Computed values

monoclinic ZrO2 (P21/c), Zr-site Os, charge +1, spin 3/2, about C1 symmetry, nucleus: Zr with 7 O at 2.04 to 2.25 Å, 3.22 Å from the atom with the most spin / HSE06 (remark: hardly checked against measurements for such a metal; the isotropic part is numerically unsure by about 3 MHz; the isotropic part lacks core polarization) / ⁹¹Zr principal hyperfine coupling constant of smallest magnitude: -6.30 MHz / A(⁹¹Zr) principal value (middle in magnitude): -6.82 MHz / A(⁹¹Zr) principal value (largest in magnitude): -9.07 MHz